Computed values

Ti5TaAl2C4 (P-3m1), neutral missing titanium atom (site 3 of 3), supercell size: 48 atoms; N12; density of states within about 0.4 eV of the Fermi energy: 0.394 states/eV per atom